First-principles data

compound; space group; system; functional; lowest optical phonon at the zone centre (negative if imaginary) [cm⁻¹]
B11 TiAg; P4/nmm; +2.4% shear strain between [100] and [001]; EAM (force field); 82.67